DFT results

With the study of adsorption in BEEF-vdW (on RPBE's structures), we obtain for the (221) surface of Nb3Al2N (P4132) a spread of the adsorption energy of H over BEEF-vdW's ensemble of 0.09 eV. Calculations on Ni₅Hf₃ (0 0 1) (Cmcm, orthorhombic) with the study of adsorption in BEEF-vdW (on RPBE's structures) yield a spread of the adsorption energy of H over BEEF-vdW's ensemble of 0.08 eV, a spread of the adsorption energy of OH over BEEF-vdW's ensemble of 0.23 eV and a spread of the adsorption energy of H less that of OH over BEEF-vdW's ensemble of 0.26 eV.